Calculated properties

Task: estimate the DD-PBE0 on HSE06 geometries result for Hf at an interstitial site (Hf_i) in Si (charge 0, spin 1, about C3v symmetry, nucleus: Si with 4 Si at 2.31 to 2.36 Å, 4.83 Å from the atom with the most spin, mean of 3 alike) (remark: the ground state is unsure; sensitive to the k-mesh).
Answer: net spin on the atom (in its Voronoi cell) 0.014 electrons

Task: estimate the CCSD(T)//PBE0-D3(BJ) result for the gas-phase reaction GeH3(iBu) → GeH2 + isobutane (remark: the same calculation in ωB97M-V missed its lab check).
Answer: activation enthalpy at 298 K (one step) 238.0 kJ/mol

Task: estimate the PBEsol at r2SCAN's lattice result for a C–Hf defect pair (C_O–Hf_Si) in alpha-quartz SiO2 (charge +1, C1 symmetry, local vibrational mode: the only one, mainly a stretch of O-C) (remark: its lab check passed, but had no case like this).
Answer: harmonic wavenumber 1331 cm-1

Q: What does HSE06 (partly with r2SCAN force constants) + T-matrix and Boltzmann transport give for Cu on Si's site in 3C-SiC [F-43m] (neutral, 3 unpaired electrons, 1e20 defects/cm³) (remark: the same calculation in r2SCAN missed its lab check; leaves out scattering by the defect's spin or reorientation; may not be converged in the phonon mesh; from a small supercell, whose images affect the defect strongly)?
A: The lattice thermal conductivity at 200 K is 351 W/(m K), the lattice thermal conductivity at 400 K is 188 W/(m K) and the lattice thermal conductivity at 600 K is 134 W/(m K).

Task: estimate the DFT (r2SCAN) result for Co-decorated Σ11 (113)[1-10] STGB of FCC Cu (number of solute atoms per unit GB area = 1.18 nm⁻²) (remark: this method missed its lab check; the solute's site lies off the boundary plane).
Answer: segregation energy from its most stable site in bulk Cu (negative if bound) (most stable site) 0.00 eV

Q: What does r2SCAN+rVV10 give for HF adsorbed on fluorinated MgO(111), with 13.1 bridging F per nm² (1.09 intact molecules per nm²)?
A: The deformation energy of the surface is 0.02 eV, the deformation energy of the adsorbate is 0.01 eV, the interaction energy of the deformed adsorbate and surface is -0.19 eV, the nonlocal dispersion term of the adsorption energy is -0.05 eV, the zero-point energy change on adsorption is 0.05 eV and the highest harmonic wavenumber of the adsorbate is 3952 cm-1.

Q: What does ωB97M-V//ωB97X-D3(BJ) give for the removal of one hydrogen atom from an isolated GeHCl2 molecule to leave GeCl2 (remark: not checked against measurements)?
A: The bond dissociation energy at 0 K is 1.23 eV.

Task: estimate the r2SCAN+rVV10 result for the reaction O-[C10H23Si]* + MoCl5 → O-MoCl4* + [C10H23Si]Cl at a full inhibitor layer of (dimethylamino)dimethyl(octyl)silane (bound by SiMe2(nOct)(NMe2) + H* → SiC10H23* + C2H7N; 2.7 per nm²), less one molecule per cell, on amorphous Al2O3 with 7.2×10¹⁴ OH/cm² (1.11 nm² periodic slab model) (remark: an unconfirmed saddle; energies may be too low, as the slab itself rearranged; one patch of a glass that a learned potential made; the slab has a lower form).
Answer: reacting Si-Cl distance at the transition state 2.56 Å, reacting Mo-O distance at the transition state 1.95 Å, reacting Si-O distance at the transition state 2.04 Å and reacting Mo-Cl distance at the transition state 2.44 Å